First-principles data

| Formula | Case | Functional | Remark | Average effective coordination number (ECN) of titanium atoms | Average bond length around titanium [angstrom] | Mean Ti Bader charge [e] | Mean change of the bond vectors well away from the dopants [angstrom] |
|---|---|---|---|---|---|---|---|
| a free-standing (111) film of 6 cation layers cut from monoclinic (P21/c) Hf0.5Zr0.5O2 | Hf and Zr in alternate planes, bare, doped with 1 Ti for Hf per 49 Å² cell, dopants in the middle layers | r2SCAN+rVV10 | not checked against measurements | 5.8 | 2.007 | 2.34 | 0.01 |